Computed values

| Crystal | Symmetry | Method | Result |
|---|---|---|---|
| Ba3ZnMo2O9 | C2 | r2SCAN+U | O 2p orbital occupancy per atom 5.1; VBM-referenced center of mass of the occupied O 2p partial DOS -3.62 eV |
| Rb2AuInBr6 | P1 | r2SCAN+rVV10 | In 5p orbital occupancy per atom 1.5; Br 4p orbital occupancy per atom 5.5; VBM-referenced center of mass of the occupied Br 4p partial DOS -1.54 eV |
| Ti4AlGeC2 | P-6m2 | DFT-r2SCAN | Ti 3d orbital occupancy per atom 2.8; normalized first moment of the occupied Ti 3d projected density of states about EF -2.46 eV; Al 3p orbital occupancy per atom 2.4; normalized first moment of the occupied Al 3p projected density of states about EF -2.54 eV; Ge 4s orbital occupancy per atom 1.5; normalized first moment of the occupied Ge 4s projected density of states about EF -8.75 eV |
| MnSb3(PO4)4 | Pm | r2SCAN+U | Mn 3d orbital occupancy per atom 4.9; normalized first moment of the occupied Mn 3d projected density of states about EF -3.96 eV; Sb 5s orbital occupancy per atom 1.7; normalized first moment of the occupied Sb 5s projected density of states about EF -6.55 eV; Sb 5p orbital occupancy per atom 1.4; normalized first moment of the occupied Sb 5p projected density of states about EF -5.37 eV |
| Sr8Cu3In4N5 | Immm | DFT-r2SCAN | N 2p orbital occupancy per atom 4.7; normalized first moment of the occupied N 2p projected density of states about EF -2.48 eV |
| CaCuSF | P4/nmm | DFT-r2SCAN | Cu 3d orbital occupancy per atom 9.8; VBM-referenced center of mass of the occupied Cu 3d partial DOS -2.07 eV; S 3p orbital occupancy per atom 5.2; VBM-referenced center of mass of the occupied S 3p partial DOS -3.81 eV; F 2p orbital occupancy per atom 5.8; VBM-referenced center of mass of the occupied F 2p partial DOS -6.21 eV |
| Re3HS4 | C2/m | DFT-r2SCAN | Re 5d orbital occupancy per atom 5.5; VBM-referenced center of mass of the occupied Re 5d partial DOS -3.16 eV; H 1s orbital occupancy per atom 1.2; VBM-referenced center of mass of the occupied H 1s partial DOS -4.83 eV; S 3p orbital occupancy per atom 4.4; VBM-referenced center of mass of the occupied S 3p partial DOS -3.18 eV |
| InAl2CrSe6 | C2/c | DFT-r2SCAN | In 5s orbital occupancy per atom 1.0; VBM-referenced center of mass of the occupied In 5s partial DOS -6.10 eV; In 5p orbital occupancy per atom 1.6; Al 3p orbital occupancy per atom 1.6; Cr 3d orbital occupancy per atom 4.7; VBM-referenced center of mass of the occupied Cr 3d partial DOS -2.25 eV |
| LiInSiF6 | P312 | DFT-r2SCAN | F 2p orbital occupancy per atom 5.6; VBM-referenced center of mass of the occupied F 2p partial DOS -4.46 eV |
| C17H18O3 | P-1 | r2SCAN+rVV10 | C 2p orbital occupancy per atom 2.8; VBM-referenced center of mass of the occupied C 2p partial DOS -5.23 eV; H 1s orbital occupancy per atom 0.7; VBM-referenced center of mass of the occupied H 1s partial DOS -5.81 eV; O 2p orbital occupancy per atom 4.4; VBM-referenced center of mass of the occupied O 2p partial DOS -4.73 eV |
| Ba6BiP2Br3 | C2/m | r2SCAN+rVV10 | P 3p orbital occupancy per atom 5.0; VBM-referenced center of mass of the occupied P 3p partial DOS -1.03 eV; Br 4p orbital occupancy per atom 5.8; VBM-referenced center of mass of the occupied Br 4p partial DOS -4.74 eV |
| HfTa2Ga4 | I4/mmm | DFT-r2SCAN | Ga 4p orbital occupancy per atom 2.3; normalized first moment of the occupied Ga 4p projected density of states about EF -3.87 eV |
| BaCrOsO6 | P312 | DFT-r2SCAN | O 2p orbital occupancy per atom 4.9; VBM-referenced center of mass of the occupied O 2p partial DOS -4.05 eV |
| Zr2Te4O11Br2 | P-1 | r2SCAN+rVV10 | Br 4p orbital occupancy per atom 5.6; VBM-referenced center of mass of the occupied Br 4p partial DOS -1.05 eV; O 2p orbital occupancy per atom 5.0; VBM-referenced center of mass of the occupied O 2p partial DOS -3.02 eV |
| LaCo4Ge2 | P4_2/mnm | DFT-r2SCAN | La 5d orbital occupancy per atom 2.5; normalized first moment of the occupied La 5d projected density of states about EF -2.81 eV; La 4f orbital occupancy per atom 0.2; normalized first moment of the occupied La 4f projected density of states about EF -1.85 eV; Co 3d orbital occupancy per atom 7.8; normalized first moment of the occupied Co 3d projected density of states about EF -2.39 eV |
| PbTeO4 | C2/c | DFT-r2SCAN | Pb 6s orbital occupancy per atom 1.8; VBM-referenced center of mass of the occupied Pb 6s partial DOS -4.82 eV; Pb 6p orbital occupancy per atom 0.9; VBM-referenced center of mass of the occupied Pb 6p partial DOS -3.12 eV; Te 5s orbital occupancy per atom 0.7; VBM-referenced center of mass of the occupied Te 5s partial DOS -9.94 eV |